Computed values

## zirconium silicon sulfide (P4/nmm, no. 129)
r2SCAN+rVV10 results
mass density: 4.94 g/cc
energy above the lowest-energy combination of other phases: -118 meV/atom
atomization energy per atom: 6.02 eV per atom
total DOS at the Fermi energy: 0.12 per eV per atom
expt.: density = 4.91 g/cm³ (tetragonal, directly measured density)

## zinc(II) oxide (P4/nmm, no. 129)
r2SCAN+rVV10 results
mass density: 6.12 g/cc
energy above the lowest-energy combination of other phases: 332 meV/atom
atomization energy per atom: 3.60 eV per atom
expt.: ZnO (P63mc): cohesive energy = 728.18 kJ/mol (enthalpy of atomisation at 298.15 K); ZnO (zincite, P63mc): density = 5.6 g/cm³ (synthetic)

## KLu2AgS4 (R3m)
r2SCAN results
mass density: 5.51 g/cc
energy above the lowest-energy combination of other phases: 10 meV/atom
atomization energy per atom: 4.84 eV per atom

## Eu$_3$O$_4$Br (P4/mmm, no. 123)
r2SCAN results
mass density: 6.94 g/cc
atomization energy per atom: 5.31 eV per atom
expt.: Eu3O4Br (phase not stated): density = 6.799 g/cm³ (orthorhombic)

## tetragonal PdRb<sub>2</sub>I<sub>4</sub> (P4/mmm)
r2SCAN+rVV10 results
mass density: 4.24 g/cc
energy above the lowest-energy combination of other phases: 20 meV/atom
atomization energy per atom: 2.78 eV per atom

## DyIr3B2 (P6/mmm)
r2SCAN results
mass density: 15.79 g/cc
energy above the lowest-energy combination of other phases: 6 meV/atom
total DOS at the Fermi energy: 0.30 per eV per atom

## Rb$_3$MgH$_5$ (P4/mmm, no. 123)
r2SCAN results
mass density: 2.71 g/cc
energy above the lowest-energy combination of other phases: 1 meV/atom
atomization energy per atom: 2.05 eV per atom

## hexagonal yttrium orthoferrite (P6$_3$/mmc, no. 194)
r2SCAN+U results
mass density: 5.07 g/cc
energy above the lowest-energy combination of other phases: 42 meV/atom
expt.: YFeO3 (perovskite, Pnma): density = 5.667 g/cm³ (from unit-cell volume)

## Hf3Te2 (I4/mmm)
r2SCAN+rVV10 results
mass density: 10.60 g/cc
energy above the lowest-energy combination of other phases: -30 meV/atom
atomization energy per atom: 5.72 eV per atom
total DOS at the Fermi energy: 0.38 per eV per atom

## Zr$_4$Al$_3$C$_6$ (R3m, no. 160)
r2SCAN results
mass density: 5.34 g/cc
energy above the lowest-energy combination of other phases: 25 meV/atom
atomization energy per atom: 6.81 eV per atom
total DOS at the Fermi energy: 0.08 per eV per atom

## Hg$_2$Mo$_2$O$_7$ (P2/c, no. 13)
r2SCAN results
mass density: 6.98 g/cc
energy above the lowest-energy combination of other phases: -4 meV/atom
atomization energy per atom: 4.55 eV per atom

## BaBiO$_2$Cl (Cmcm, no. 63)
r2SCAN+rVV10 results
mass density: 6.39 g/cc
energy above the lowest-energy combination of other phases: -62 meV/atom
atomization energy per atom: 4.66 eV per atom

## RhSn (Pnma), no spin
r2SCAN results
mass density: 9.82 g/cc
atomization energy per atom: 4.84 eV per atom
total DOS at the Fermi energy: 0.391 per eV per atom

## ZrOF (P21/c)
r2SCAN+D4 results
mass density: 5.14 g/cc
energy above the lowest-energy combination of other phases: 202 meV/atom

## Ni4Al3Si5 (P-43m)
r2SCAN results
mass density: 4.68 g/cc
energy above the lowest-energy combination of other phases: -8 meV/atom
atomization energy per atom: 4.91 eV per atom
total DOS at the Fermi energy: 0.30 per eV per atom

## half-Heusler LuNiBi (F-43m, no. 216)
r2SCAN+rVV10 results
mass density: 11.64 g/cc
energy above the lowest-energy combination of other phases: -90 meV/atom
atomization energy per atom: 4.72 eV per atom